BEEF-vdW on rescaled rev-vdW-DF2 geometries run on Sc_Ni defect 1.7 Å beneath the Ni/Si-terminated (111) surface of NiSi, unit cell with b < a < c, Sc leaves the site during geometry optimization (remark: the same calculation in rev-vdW-DF2 missed its lab check on pure metals; a host atom moved far off its site; metastable, as a structure with a displaced host atom lies lower) finished: substitution energy (Sc taken from solid Sc, Ni returned to ferromagnetic solid Ni) = 0.37 eV
r²SCAN+rVV10 on rescaled rev-vdW-DF2 geometries run on substitutional Rh at a site 3.9 Å below the Pd(100) surface (remark: the same calculation in rev-vdW-DF2 missed its lab check on pure metals) finished: substitution energy (Rh taken from solid Rh, Pd returned to solid Pd) = 0.27 eV
RPBE on rescaled rev-vdW-DF2 geometries run on single Ir-for-Nb substitution 1.2 Å under the terminating Si plane of NbSi2(10-12) (remark: the same calculation in rev-vdW-DF2 missed its lab check on pure metals) finished: substitution energy (Ir taken from solid Ir, Nb returned to solid Nb) = 0.02 eV, segregation energy (from the like site 4.1 Å deep, negative if this site is favored) = -0.95 eV
RPBE on rescaled rev-vdW-DF2 geometries run on substitutional Ga at a site 2.3 Å below the Ru(10-11) surface (remark: the same calculation in rev-vdW-DF2 missed its lab check on pure metals) finished: substitution energy (Ga taken from gaseous GaH3 minus 3/2 H2, Ru returned to solid Ru) = -1.02 eV, segregation energy (from the like site 4.4 Å deep, negative if this site is favored) = 0.18 eV
PBEsol on r²SCAN geometries run on substitutional Zn on the Ti site in amorphous Ru50Ti50, sample mean, one value per site (remark: not checked against measurements; a learned potential made the glass; only 1 site gave a value) finished: substitution energy (against bulk Zn and bulk Ti) = 0.65 eV
PBEsol on r²SCAN geometries run on substitutional Ag on the W site in amorphous Ru46W28N26, sample mean, one value per site (remark: not checked against measurements; a learned potential made the glass; only 2 sites gave a value) finished: substitution energy (against bulk Ag and bulk W) = 2.23 eV
rev-vdW-DF2 run on Si/Ti-terminated Ti5Si3(0001) with one outermost Si atom replaced by Hf (remark: this method missed its lab check on pure metals) finished: substitution energy (Hf taken from solid Hf, Si returned to solid Si) = 2.67 eV, segregation energy (from the like site 5.1 Å deep, negative if this site is favored) = -1.08 eV
RPBE on r²SCAN geometries run on substitutional La on the Zr site in amorphous Ru50Zr50, sample mean, one value per site (remark: not checked against measurements; a learned potential made the glass; only 1 site gave a value) finished: substitution energy (against bulk La and bulk Zr) = 1.09 eV
r²SCAN+rVV10 on rescaled rev-vdW-DF2 geometries run on substitutional Zn on one Al site 5.7 Å below the Al-terminated NiAl(100) surface (remark: the same calculation in rev-vdW-DF2 missed its lab check on pure metals; the clean slab may be magnetic) finished: substitution energy (Zn taken from solid Zn, Al returned to solid Al) = 0.82 eV
rev-vdW-DF2 run on substitutional Nb at the Mo site 1.7 Å below the Si-terminated (10-11) surface of hexagonal MoSi2 (remark: this method missed its lab check on pure metals) finished: substitution energy (Nb taken from solid Nb, Mo returned to solid Mo) = -0.35 eV, segregation energy (from the like site 4.6 Å deep, negative if this site is favored) = -0.16 eV
rev-vdW-DF2 run on substitutional Hf on one Si site 5.6 Å below the Si-terminated ZrSi2(021) surface, c < a < b setting, Hf moves off the lattice site on relaxation (remark: this method missed its lab check on pure metals) finished: substitution energy (Hf taken from solid Hf, Si returned to solid Si) = 1.60 eV
r²SCAN+rVV10 on rescaled rev-vdW-DF2 geometries run on Pd substituted for one N atom 4.3 Å below the TiN(100) surface (remark: the same calculation in rev-vdW-DF2 missed its lab check on pure metals) finished: substitution energy (Pd taken from solid Pd, N returned to gaseous NH3 minus 3/2 H2) = 6.53 eV